Computed values

When a vacuum-separated HfO2 (110) slab containing 8 cation planes and constructed from the tetragonal structure (space group P42/nmc) (indexed on a 3.6 × 3.6 × 5.2 Å cell, with 2 H2O taken up on each face per 26 Å² cell) is calculated with one-shot HSE06 on r2SCAN+rVV10 orbitals and geometries (remark: not checked against measurements; it may have no barrier to the lower form; sensitive to the arrangement of H; only metastable), the ionization energy shift with respect to the bare film (referenced to the bulk band edge, average of both faces) is -2.26 eV. We ran one-shot HSE06 on r2SCAN+rVV10 orbitals and geometries on a free-standing (110) film of 6 cation layers cut from tetragonal (P42/nmc) Hf0.5Zr0.5O2 (indexed on a 3.6 × 3.6 × 5.2 Å cell, Hf and Zr in alternate planes, with 2 × (O replaced by NH) on each face per 26 Å² cell) (remark: not checked against measurements; it may have no barrier to the lower form; sensitive to the arrangement of H; only metastable) and found that its ionization energy shift with respect to the bare film (referenced to the bulk band edge, average of both faces) is -2.09 eV. We ran one-shot HSE06 on r2SCAN+rVV10 orbitals and geometries on a free-standing (010) film of 6 cation layers cut from polar orthorhombic (Pca21) ZrO2 (polar axis c, with 2 H2O taken up on each face per 27 Å² cell) (remark: not checked against measurements; sensitive to the arrangement of H) and found that its ionization energy shift with respect to the bare film (referenced to the bulk band edge, average of both faces) is -0.45 eV. When a (100)-cut slab of B1-MgO (Fm-3m) with 8 cationic layers and vacuum on both sides (2×2 cell, with 2 H2O taken up on each face per 35 Å² cell) is calculated with one-shot HSE06 on r2SCAN+rVV10 orbitals and geometries (remark: not checked against measurements; sensitive to the arrangement of H), the ionization energy shift with respect to the bare film (referenced to the bulk band edge, average of both faces) is 0.18 eV. When a free-standing (0001) film of 8 cation layers cut from α (corundum, R-3c) Al2O3 (indexed on a 4.8 × 4.8 × 13.0 Å cell, with 3 H2O taken up on each face per 20 Å² cell) is calculated with one-shot HSE06 on r2SCAN+rVV10 orbitals and geometries (remark: not checked against measurements; sensitive to the arrangement of H), the ionization energy shift with respect to the bare film (referenced to the bulk band edge, average of both faces) is -1.06 eV. We ran one-shot HSE06 on r2SCAN+rVV10 orbitals and geometries on a free-standing (01-11) film of 6 cation layers cut from hexagonal (P-3m1) La2O3 (indexed on a 3.9 × 3.9 × 6.1 Å cell, 2×1 cell, with 5 H2O taken up on each face per 55 Å² cell) (remark: not checked against measurements; sensitive to the arrangement of H) and found that its ionization energy shift with respect to the bare film (referenced to the bulk band edge, average of both faces) is 0.63 eV. We ran one-shot HSE06 on r2SCAN+rVV10 orbitals and geometries on a freestanding AlN thin film with (11-20) orientation and 10 cation layers derived from the wurtzite structure (P63mc) (with 3 HF taken up on each face per 27 Å² cell) (remark: not checked against measurements; sensitive to the arrangement of H) and found that its ionization energy shift with respect to the bare film (referenced to the bulk band edge, average of both faces) is 0.91 eV. When the 4-cation-layer rutile (P42/mnm) TiO2(110) slab in vacuum (2×1 cell, with 2 HF taken up on each face per 38 Å² cell) is calculated with one-shot HSE06 on r2SCAN+rVV10 orbitals and geometries (remark: not checked against measurements; sensitive to the arrangement of H), the ionization energy shift with respect to the bare film (referenced to the bulk band edge, average of both faces) is -0.28 eV. When the 5-cation-layer CeO2(111) slab (fluorite, Fm-3m) in vacuum (with 1 NH3 taken up on each face per 51 Å² cell) is calculated with one-shot HSE06 on r2SCAN+rVV10 orbitals and geometries (remark: not checked against measurements; sensitive to the arrangement of H), the ionization energy shift with respect to the bare film (referenced to the bulk band edge, average of both faces) is -1.22 eV. When a free-standing (-201) film of 6 cation layers cut from β (C2/m) Ga2O3 (indexed on a 12.2 × 3.0 × 5.8 Å cell, 2×1 cell, with 2 HCl taken up on each face per 45 Å² cell) is calculated with one-shot HSE06 on r2SCAN+rVV10 orbitals and geometries (remark: not checked against measurements; sensitive to the arrangement of H), the ionization energy shift with respect to the bare film (referenced to the bulk band edge, average of both faces) is 0.36 eV.